First-principles data

1. B1 barium oxide: DFT (LDA) atomic volume 20.3 Å³/atom
2. Hf4CuZnN2 (P-6m2): PET-MAD-S 1.6 (machine-learned potential) ΔE_f -0.98 eV atom⁻¹
3. Sc2PBi (P6_3/mmc), at 1.5 GPa: HISS computed band gap 0.00 eV
4. Ca6TiS8 (Fm-3m): HISS+SOC computed minimum direct band gap 2.996 eV
5. ZrNi4Au (F-43m): DFT-PBEsol ΔE_f -0.48 eV atom⁻¹
6. InAlS3 (R3c): DFT-PBEsol mean long-wavelength refractive index 2.889
7. LaCu2InO4 (P-3m1): HISS+SOC frequency of the lowest Γ-point optical mode (negative values denote imaginary frequencies) 33.58 cm-1
8. CsNaMoCl6 (P312), under biaxial strain of -1.2% in the (0001) plane: DFT (LDA) DOS within ~0.2 eV of E_F 0.813 states/eV per atom, spin polarization P close to the Fermi level 100 %, highest spin moment of any atom 1.820 μ_B
9. GdSnN (P4/nmm), at 2 GPa: WC DOS within ~0.2 eV of E_F 0.480 states/eV per atom, spin polarization P close to the Fermi level 18.17 %, highest spin moment of any atom 6.789 μ_B
10. Li4CaP2 (R-3m): GAM CBM effective mass 0.42 m_0
11. B4PAsSb2 (Amm2), under biaxial strain of +0.75% in the (010) plane: B3LYP (remark: doubtful: the k-points may have missed a band edge, or a crossing of bands) computed band gap 2.00 eV
12. K2BaSrI6 (R3): r²SCAN0 computed minimum direct band gap 6.087 eV
13. Cd6ZnSe7 (R3m): r²SCAN-L (remark: doubtful: it includes the strain energy of another functional's geometry) ΔE_f -0.71 eV atom⁻¹
14. NbRhGe (F-43m), uniaxial [110] strain of +1%: MACE-MPA-0 (machine-learned potential) energy relative to the unstrained structure 1.001 meV atom⁻¹, uniaxial stress σ (positive in tension) 1.775 GPa
15. NaAu (Fm-3m): MN15-L computed minimum direct band gap 1.825 eV
16. GaAl3N2P2 (P3m1): DFT (LDA) incompressibility 118 GPa
17. Si3CSn2 (Imm2), under biaxial strain of -0.75% in the (100) plane: mBEEF DOS within ~0.2 eV of E_F 0.084 states/eV per atom
18. Ca4As2HBr (R-3m): DFT (LDA) computed minimum direct band gap 1.565 eV
19. ferroelectric sodium nitrite: DFT-HSE06 computed band gap 4.48 eV; vs measured: optical gap = 3.14 eV (293 K)
20. SrMg2H6 (P-31m), under biaxial strain of -0.75% in the (11-20) plane: DFT-PBEsol energy relative to the unstrained structure 0.343 meV atom⁻¹, mean in-plane normal stress in the tension-positive convention -0.475 GPa
21. Be2PN3 (Cmc21): TASK computed minimum direct band gap 6.383 eV
22. C49 TiSi2 (Cmcm): vdW-DF-cx DOS within ~0.2 eV of E_F 0.267 states/eV per atom
23. Y3Pd2Ga (P4/mmm): DFT-PBEsol (remark: without LO-TO splitting) highest Γ-point phonon frequency 183 cm-1
24. HfIrAu2 (P4/mmm): DFT-PBEsol orientationally averaged ρλ figure of merit 13.23 10⁻¹⁶ Ω m², ρλ perpendicular to the c-axis 10.41 10⁻¹⁶ Ω m², ρλ product along [001] 28.88 10⁻¹⁶ Ω m², Poisson's ratio (Hill) 0.364, longitudinal sound velocity v_l (polycrystalline) 3.985 km s⁻¹, transverse elastic wave velocity in the polycrystal 1.842 km s⁻¹